DFT results

Compound	Space group	System	Method	Remark	Result
a Ge dangling bond (backed by two Ge and one O) near the interface of Al2O3 on Ge(001)	-	0.9 Å into the Ge from interface 1, the upper (001) face of Ge against Al2O3, total charge 0, reaction: Ge• + HF → Ge-F + H	r²SCAN + harmonic transition-state theory	one path at one site in one model; the released atom ends up bonded, not free; the products have a lower arrangement; only H's modes are counted; no tunnelling; not checked against measurements	hydrogen-to-deuterium isotope effect on the backward reaction rate at 125 °C 2.6; hydrogen-to-deuterium isotope effect on the backward reaction rate at 400 °C 1.9
ZrS2	P-3m1	brittle cleavage parallel to the (0001) crystallographic plane, 1T polytype, cut between atomic planes 2.97 Å apart, with S outermost on both sides	r²SCAN+rVV10	on a k-mesh that may miss the band edges	calculated bandgap at a rigid opening displacement of 0.15 Å 1.21 eV; calculated bandgap at a rigid opening displacement of 0.3 Å 1.24 eV; calculated bandgap at a rigid opening displacement of 0.45 Å 1.27 eV; calculated bandgap at a rigid opening displacement of 0.6 Å 1.29 eV; calculated bandgap at a rigid opening displacement of 0.64 Å 1.30 eV; calculated bandgap at a rigid opening displacement of 0.8 Å 1.32 eV
MoO2Cl2/GaP(110) adsorption system with a bare substrate	-	coverage 0.80 per nm², intact	RPBE-D3//r²SCAN+rVV10	the same calculation in r2SCAN+rVV10 missed its lab check	adsorption energy, negative when adsorption is favourable -1.40 eV
aqueous speciation reaction [Pt(OH)4(H2O)2] + C5H8O2 = [Pt(C5H7O2)(OH)3(H2O)2] + H2O	-	ligand, in any protonation state: acetylacetonate	PBE0-D3(BJ)/SMD//B3LYP-D4 with no outer waters	not checked against measurements, and ωB97M-V/SMD's mean absolute error on binding constants is 9.3 log units	log K at 25 °C 8.5